First-principles data

At the r2SCAN + T-matrix and Boltzmann transport level, Au on C's site in 4H-SiC [P63mc] (4H polytype, hexagonal (h) C site, charge +3, no free-carrier scattering, 1e20 defects/cm³, averaged over directions) (remark: this method missed its lab check on dopants that give free carriers) shows a lattice thermal conductivity at 300 K with defect scattering from the mass difference only of 131 W/(m K).